First-principles data

## InGaN2 (Cm), Zn substituting for In (site 2 of 4), 1 in 8
PBEsol results
substitution energy: 1.11 eV

## monoclinic O8P2SrTi (C2/c, No. 15), As atom occupying a P lattice site, 1 of 8 replaced
HSE06 results
remark: doubtful: two programs disagree under PBEsol
substitution energy: 4.19 eV